Simulation summary

In-Ga-Zn oxide (amorphous, 1:2:1 metal atomic ratio), O atom (neighbours Ga at 1.83 Å (which has 4 O), Ga at 2.02 Å (5 O), In at 2.29 Å (5 O), In at 2.49 Å (5 O); 2.78 Å from the defect) at an O vacancy holding two H (charge 0; as two H on metals; the missing O was bonded to 3 In; nearest metals In at 2.1 Å, In at 2.1 Å, In at 2.1 Å, Ga at 3.2 Å and Zn at 3.7 Å) / LAK on r2SCAN geometries (remark: such values missed their lab check; a learned potential made the glass) / quadrupole coupling C_Q of ¹⁷O -2.76 MHz / field-gradient asymmetry η 0.15